Ta4GeS7 (space group Cm, #8) (close dopant pair) was studied in rev-vdW-DF2 (remark: doubtful: it includes the strain energy of another functional's geometry), where its interaction energy of the pair (negative for attraction) equals -1.072 eV. Ba4BO7 (space group P1) (middle pair) was studied in mBEEF (remark: doubtful: it includes the strain energy of another functional's geometry), where its interaction energy of the pair (negative for attraction) equals -0.885 eV. AlZn5SeTe5 (space group P1, #1) (close dopant pair) was studied in HSE06 (remark: doubtful: it includes the strain energy of another functional's geometry), where its interaction energy of the pair (negative for attraction) equals -1.352 eV. Cs6Tl3Ti3Br16Cl2 (space group Cm, #8) (close dopant pair) was studied in PET-OMat-S (machine-learned potential) (remark: doubtful: the cells may differ in a second way, such as a distortion that only some of them made, so their differences needn't come from the stated change), where its interaction energy of the pair (negative for attraction) equals -0.131 eV. NaHg5S6 (space group P1, #1) (far configuration) was studied in r2SCAN+SOC (remark: doubtful: it includes the strain energy of another functional's geometry), where its interaction energy of the pair (negative for attraction) equals -0.354 eV. Within LDA, Mg2GaHg5Te8 (space group P1, #1) (close dopant pair) (remark: doubtful: it includes the strain energy of another functional's geometry) is found to have an interaction energy of the pair (negative for attraction) of 0.107 eV. TiSn3SAsSe6 (space group Pm, #6) (intermediate pair) was studied in LDA (remark: doubtful: it includes the strain energy of another functional's geometry), where its interaction energy of the pair (negative for attraction) equals -0.514 eV. Within SOGGA, Mg6FePd5In2 (space group C2/m) (middle pair) (remark: doubtful: it includes the strain energy of another functional's geometry) is found to have an interaction energy of the pair (negative for attraction) of 0.022 eV. V4O9N (space group P1) (middle pair) was studied in HSE06+D3(BJ) (remark: doubtful: it includes the strain energy of another functional's geometry), where its interaction energy of the pair (negative for attraction) equals -3.298 eV. Within HSE06, Mg7CuPb4 (space group Imm2, #44) (close dopant pair) (remark: doubtful: it includes the strain energy of another functional's geometry) is found to have an interaction energy of the pair (negative for attraction) of 0.037 eV. Ta8VN9 (space group R3m, #160) (far configuration) was studied in PBEsol (remark: doubtful: the cell, or its vacuum, may be too small for this result), where its interaction energy of the pair (negative for attraction) equals -0.031 eV. Ga19Sn2P15Sb6 (space group Cm) (far pair) was studied in PBEsol (remark: doubtful), where its interaction energy of the pair (negative for attraction) equals 0.048 eV. Ni7AgB4 (space group Immm, #71) (close dopant pair) was studied in HSE12s (remark: doubtful: it includes the strain energy of another functional's geometry), where its interaction energy of the pair (negative for attraction) equals -0.087 eV. In2AlGa5As6Sb2 (space group Pm, #6) (close dopant pair) was studied in PBEsol, where its interaction energy of the pair (negative for attraction) equals -0.007 eV. Within MS-B86bl, Ta9Pd25Si2 (space group Immm, #71) (intermediate pair) (remark: doubtful: it includes the strain energy of another functional's geometry) is found to have an interaction energy of the pair (negative for attraction) of 0.213 eV. Pt4LiCu11 (space group Amm2, #38) (close dopant pair) was studied in HISS (remark: doubtful: it includes the strain energy of another functional's geometry), where its interaction energy of the pair (negative for attraction) equals 0.047 eV.